Simulation summary

compound, symmetry, method, bulk modulus [GPa]
LiNa2S3, Cm, GGA-PBEsol, 22
AgCu3Br4, P-43m, PET-OMat-S (machine-learned potential), 40
Pt2K4SeS3, C2, GGA-PBEsol, 37
YNbO4, Cmmm, GGA-PBEsol, 182
Zn2NiCo, P4/mmm, HSE, 162
SnRuGe, F-43m, PET-OMat-S (machine-learned potential), 113
SnCdRhRu, F-43m, HISS, 197
Hg4STe3, P3m1, GGA-PBEsol, 44
ZnMg4Te5, R3m, GGA-PBEsol, 38
Hg2SiGeP4, I-4, GGA-PBEsol, 80
ZrPdCu, I4mm, GGA-PBEsol, 158
BaLu2O4, Fd-3m, GGA-PBEsol, 119
Sc3InN2As2, P3m1, PET-MAD-S 1.6 (machine-learned potential), 83
Y2OS2, Cmc2_1, MACE-MPA-0+D3(BJ) (machine-learned potential), 92
Zn2FeZr3, P4/mmm, PET-OMat-S (machine-learned potential), 112
FeCs2GeTe4, I-42m, GGA-PBEsol, 18